| formula | system | theory | remark | Hf 4f7/2 core ionization energy (relative to the vacuum level of the surface with no adsorbate, calibrated using one experimental peak) [eV] |
|---|---|---|---|---|
| amorphous HfO2 with 6.7 OH groups/nm² | surface Hf atom (bonded to 6 O, and to Cl of the adsorbate; 1.3 Å below the adsorbate-free surface's top heavy atom) beside reacted SiH3Cl (split into SiH3 (on O) and Cl (on Hf)), at a coverage of 0.84/nm² | HSE06 ΔSCF on r2SCAN+rVV10 geometries | its lab check passed, but had no case like this; one small patch, and a learned potential made the glass; its calibration, in a metal, may not carry over; other products may be lower; less sure for a transition metal in a compound | 21.44 |